Computed values

| Compound | Symmetry | System | Theory | Remark | Result |
|---|---|---|---|---|---|
| adsorbate-free W(110) | - | Cl atom (bonded to 3 W of the surface; one of 3 alike) of reacted SiCl4 (split into ClSi (on W) and 3 × Cl (on W)), adsorption density 0.88 nm⁻² | r2SCAN ΔSCF on r2SCAN+rVV10 geometries | not checked against measurements; other products may be lower | core-level Cl 2p3/2 binding-energy shift (relative to Cl bonded to Si in gaseous SiCl4, after adding the adsorbate-free surface's work function) -2.27 eV; initial-state part of the Cl 2p3/2 shift (relative to Cl bonded to Si in gaseous SiCl4, after adding the adsorbate-free surface's work function) 1.06 eV; final-state (screening) part of the Cl 2p3/2 shift (relative to Cl bonded to Si in gaseous SiCl4, after adding the adsorbate-free surface's work function) -3.33 eV |
| β-Si3N4 | P63/m | C on Si's site next to Mg on Si's site, charge -2, atom: N with 1 C at 1.32 Å, 1 Si at 1.72 Å and 1 Mg at 2.02 Å, 1.3 Å from the defect | PBEsol ΔSCF on r2SCAN geometries | such values missed their lab check | core-level N 1s binding-energy shift (relative to the same site in the perfect crystal) -1.09 eV; core-level N 1s binding-energy shift (relative to the mean over N's sites in the perfect crystal) -0.99 eV |